Calculations on an O₂Ge-back-bonded Ge dangling bond near the GeO2/Ge(001) interface of model 2 (1.1 Å into the amorphous GeO2 from interface 1, total charge 0, reaction: Ge-H → H in one of that atom's back bonds) with r²SCAN (remark: one path at one site in one model; the bonds that change differ from those named; only H's modes are counted; not checked against measurements) yield a zero-point energy contribution to the forward reaction barrier for hydrogen (¹H) of -0.051 eV, a change in forward barrier height due to zero-point energy, deuterated of -0.036 eV, a change in reverse barrier height due to zero-point energy, H case of -0.032 eV, a ZPE correction to the reverse activation energy (D) of -0.022 eV, a ZPE correction to the reaction energy (H) of -0.020 eV and a reaction ZPE change, products minus reactants, with D of -0.014 eV.